the first intermediate in the aqueous cleavage of the Si-Ge bond of SiF3-Ge(GeH3)3 (a cluster model of SiGe) by F⁻, 3 further explicit waters, etchant at 1 mol/L, associative path; at this point: adduct / B3LYP-D4/C-PCM / Si-Ge bond distance (bond to the leaving group) 2.394 Å
CH3OH* → CH3O* + H* on Ru(0001) precovered with 5.9 CO/nm², periodic surface cell of 1.02 square nanometres / harmonic transition-state theory on optB88-vdW//rev-vdW-DF2 (remark: the same calculation in rev-vdW-DF2 missed its lab check on clean surfaces' barriers) / log10(k_1/s⁻¹), forward step, T = 200 °C 4.3 / log10(k_1/s⁻¹), forward step, T = 300 °C 5.8 / log10(k_1/s⁻¹), forward step, T = 400 °C 6.9 / base-10 logarithm of the per-site reverse rate constant in s⁻¹ at 300 °C and unit coverages 1.3